{"formula": "Ba2Sc2Sb2S", "sg": "I4/mmm", "xc": "r2SCAN+rVV10", "Sc quadrupolar coupling magnitude [MHz]": 29.3, "Sc NQR frequency ν_NQR (highest line) [MHz]": 6.13, "Vzz(Sb) [×10²¹ V/m²]": -0.80, "ηQ(Sb)": 0.00, "Sb quadrupolar coupling magnitude [MHz]": 10.6, "Sb NQR frequency ν_NQR (highest line) [MHz]": 3.17}
{"formula": "NaFe2HP2O8", "sg": "P-1, triclinic", "xc": "r2SCAN+U", "H quadrupolar coupling magnitude [MHz]": 0.175, "H NQR frequency ν_NQR (highest line) [MHz]": 0.138}
{"formula": "InNdCs2Cl6", "sg": "P21/c, monoclinic", "xc": "r2SCAN+rVV10", "In quadrupolar coupling magnitude [MHz]": 24.1, "In NQR frequency ν_NQR (highest line) [MHz]": 3.97}
{"formula": "AlInAu2Sr", "sg": "I-4m2, tetragonal", "xc": "r²SCAN", "In quadrupolar coupling magnitude [MHz]": 49.0, "In NQR frequency ν_NQR (highest line) [MHz]": 8.17, "Vzz(Al) [×10²¹ V/m²]": -0.74, "ηQ(Al)": 0.00, "Al quadrupolar coupling magnitude [MHz]": 2.62, "Al NQR frequency ν_NQR (highest line) [MHz]": 0.785}
{"formula": "CuBaGe", "sg": "P-6m2, hexagonal", "xc": "r²SCAN", "Cu quadrupolar coupling magnitude [MHz]": 15.2, "Cu NQR frequency ν_NQR (highest line) [MHz]": 7.58, "Vzz(Ge) [×10²¹ V/m²]": -6.94, "ηQ(Ge)": 0.00, "Ge quadrupolar coupling magnitude [MHz]": 32.9, "Ge NQR frequency ν_NQR (highest line) [MHz]": 5.48}
{"formula": "MnCrNb2", "sg": "P4/mmm, tetragonal", "xc": "r²SCAN", "Cr quadrupolar coupling magnitude [MHz]": 2.08, "Cr NQR frequency ν_NQR (highest line) [MHz]": 1.04, "Vzz(Mn) [×10²¹ V/m²]": 0.87, "ηQ(Mn)": 0.00, "Mn quadrupolar coupling magnitude [MHz]": 6.95, "Mn NQR frequency ν_NQR (highest line) [MHz]": 2.09}
{"formula": "InCu2Er2", "sg": "P4/mbm, tetragonal", "xc": "r²SCAN", "In quadrupolar coupling magnitude [MHz]": 186, "In NQR frequency ν_NQR (highest line) [MHz]": 31.0}
{"formula": "AlIr2NbLa", "sg": "I-4m2, tetragonal", "xc": "r²SCAN", "Nb quadrupolar coupling magnitude [MHz]": 35.5, "Nb NQR frequency ν_NQR (highest line) [MHz]": 5.92, "Vzz(Al) [×10²¹ V/m²]": 0.43, "ηQ(Al)": 0.00, "Al quadrupolar coupling magnitude [MHz]": 1.52, "Al NQR frequency ν_NQR (highest line) [MHz]": 0.456}
{"formula": "GaCaGe", "sg": "Pnma, orthorhombic", "xc": "r²SCAN", "Ga quadrupolar coupling magnitude [MHz]": 15.8, "Ga NQR frequency ν_NQR (highest line) [MHz]": 8.68, "Vzz(Ge) [×10²¹ V/m²]": 8.16, "ηQ(Ge)": 0.34, "Ge quadrupolar coupling magnitude [MHz]": 38.7, "Ge NQR frequency ν_NQR (highest line) [MHz]": 6.38}
{"formula": "C34H32N2S2", "sg": "P-1, triclinic", "xc": "r2SCAN+rVV10", "S quadrupolar coupling magnitude [MHz]": 30.9, "S NQR frequency ν_NQR (highest line) [MHz]": 17.5}
{"formula": "Na2MnCrTe4", "sg": "P2/m", "xc": "r2SCAN+rVV10", "Cr quadrupolar coupling magnitude [MHz]": 2.43, "Cr NQR frequency ν_NQR (highest line) [MHz]": 1.23}
{"formula": "Sr2Mg6Ga3", "sg": "P-62m", "xc": "r²SCAN", "Ga quadrupolar coupling magnitude [MHz]": 10.6, "Ga NQR frequency ν_NQR (highest line) [MHz]": 5.79}
{"formula": "CoNi2Se2", "sg": "Ibam, orthorhombic", "xc": "r²SCAN", "Co quadrupolar coupling magnitude [MHz]": 21.0, "Co NQR frequency ν_NQR (highest line) [MHz]": 4.47, "Vzz(Se) [×10²¹ V/m²]": 4.48, "ηQ(Se)": 0.32}
{"formula": "Co3GaAl2", "sg": "P4/mmm", "xc": "r²SCAN", "Al quadrupolar coupling magnitude [MHz]": 0.965, "Al NQR frequency ν_NQR (highest line) [MHz]": 0.267}
{"formula": "Ga3PdMg4", "sg": "P4/mmm, tetragonal", "xc": "r²SCAN", "Pd quadrupolar coupling magnitude [MHz]": 14.0, "Pd NQR frequency ν_NQR (highest line) [MHz]": 4.19}
{"formula": "SrNaP", "sg": "P-62m, hexagonal", "xc": "r2SCAN+rVV10", "Sr quadrupolar coupling magnitude [MHz]": 45.8, "Sr NQR frequency ν_NQR (highest line) [MHz]": 7.64}
{"formula": "SnMnSr", "sg": "P4/nmm, tetragonal", "xc": "r²SCAN", "Mn quadrupolar coupling magnitude [MHz]": 4.73, "Mn NQR frequency ν_NQR (highest line) [MHz]": 1.42, "Vzz(Sn) [×10²¹ V/m²]": 3.01, "ηQ(Sn)": 0.00}
{"formula": "AlZn2Ag8", "sg": "C2/m, monoclinic", "xc": "r²SCAN", "Al quadrupolar coupling magnitude [MHz]": 2.09, "Al NQR frequency ν_NQR (highest line) [MHz]": 0.600}
{"formula": "CdCaBaCl6", "sg": "P-31c, trigonal", "xc": "r2SCAN+rVV10", "Ca quadrupolar coupling magnitude [MHz]": 0.325, "Ca NQR frequency ν_NQR (highest line) [MHz]": 0.070, "Vzz(Cd) [×10²¹ V/m²]": -0.177, "ηQ(Cd)": 0.00, "Vzz(Cl) [×10²¹ V/m²]": 5.64, "ηQ(Cl)": 0.85}
{"formula": "Ba2Ag2ZnO2Se2", "sg": "Cmce", "xc": "r²SCAN", "O quadrupolar coupling magnitude [MHz]": 4.49, "O NQR frequency ν_NQR (highest line) [MHz]": 1.32, "Vzz(Se) [×10²¹ V/m²]": 10.2, "ηQ(Se)": 0.00}
{"formula": "GeH2SI2", "sg": "Cmc21, orthorhombic", "xc": "r2SCAN+rVV10", "H quadrupolar coupling magnitude [MHz]": 0.135, "H NQR frequency ν_NQR (highest line) [MHz]": 0.105, "Vzz(S) [×10²¹ V/m²]": 13.2, "ηQ(S)": 0.99, "S quadrupolar coupling magnitude [MHz]": 22.1, "S NQR frequency ν_NQR (highest line) [MHz]": 12.8}
{"formula": "InCaBaN", "sg": "Cmcm, orthorhombic", "xc": "r2SCAN+rVV10", "Ca quadrupolar coupling magnitude [MHz]": 3.79, "Ca NQR frequency ν_NQR (highest line) [MHz]": 0.751, "Vzz(In) [×10²¹ V/m²]": 21.5, "ηQ(In)": 0.18, "In quadrupolar coupling magnitude [MHz]": 401, "In NQR frequency ν_NQR (highest line) [MHz]": 66.6}
{"formula": "CeKGeS4", "sg": "P21, monoclinic", "xc": "r2SCAN+rVV10", "Ge quadrupolar coupling magnitude [MHz]": 13.3, "Ge NQR frequency ν_NQR (highest line) [MHz]": 2.16}
{"formula": "USc3K3S8", "sg": "R-3m, rhombohedral", "xc": "r2SCAN+rVV10", "Sc quadrupolar coupling magnitude [MHz]": 3.29, "Sc NQR frequency ν_NQR (highest line) [MHz]": 0.685}
{"formula": "Sc2GeSb", "sg": "Cmcm, orthorhombic", "xc": "r²SCAN", "Sb quadrupolar coupling magnitude [MHz]": 30.2, "Sb NQR frequency ν_NQR (highest line) [MHz]": 9.02}
{"formula": "SnZnLa2", "sg": "P4/mmm, tetragonal", "xc": "r²SCAN", "Zn quadrupolar coupling magnitude [MHz]": 8.10, "Zn NQR frequency ν_NQR (highest line) [MHz]": 2.43, "Vzz(Sn) [×10²¹ V/m²]": -7.42, "ηQ(Sn)": 0.00}
{"formula": "GaK2CsSb2", "sg": "Ibam, orthorhombic", "xc": "r2SCAN+rVV10", "K quadrupolar coupling magnitude [MHz]": 3.87, "K NQR frequency ν_NQR (highest line) [MHz]": 1.95, "Vzz(Ga) [×10²¹ V/m²]": 0.97, "ηQ(Ga)": 0.85, "Ga quadrupolar coupling magnitude [MHz]": 4.02, "Ga NQR frequency ν_NQR (highest line) [MHz]": 2.24}
{"formula": "BiPtBa", "sg": "Imma, orthorhombic", "xc": "r2SCAN+rVV10", "Bi quadrupolar coupling magnitude [MHz]": 582, "Bi NQR frequency ν_NQR (highest line) [MHz]": 96.7}
{"formula": "MgSr2BaI8", "sg": "P2/m, monoclinic", "xc": "r2SCAN+rVV10", "Sr quadrupolar coupling magnitude [MHz]": 6.76, "Sr NQR frequency ν_NQR (highest line) [MHz]": 1.10, "Vzz(Mg) [×10²¹ V/m²]": 0.59, "ηQ(Mg)": 0.17, "Mg quadrupolar coupling magnitude [MHz]": 2.82, "Mg NQR frequency ν_NQR (highest line) [MHz]": 0.841}
{"formula": "LaNa2AtO6", "sg": "R-3, rhombohedral", "xc": "r²SCAN", "O quadrupolar coupling magnitude [MHz]": 8.86, "O NQR frequency ν_NQR (highest line) [MHz]": 2.66}
{"formula": "Ni3CoNb2", "sg": "P63/mmc, hexagonal", "xc": "r²SCAN", "Co quadrupolar coupling magnitude [MHz]": 15.1, "Co NQR frequency ν_NQR (highest line) [MHz]": 3.24, "Vzz(Ni) [×10²¹ V/m²]": 0.53, "ηQ(Ni)": 0.91, "Ni quadrupolar coupling magnitude [MHz]": 2.08, "Ni NQR frequency ν_NQR (highest line) [MHz]": 1.18}
{"formula": "CaBa2Si2O6", "sg": "R-3m, rhombohedral", "xc": "r²SCAN", "O quadrupolar coupling magnitude [MHz]": 1.03, "O NQR frequency ν_NQR (highest line) [MHz]": 0.298}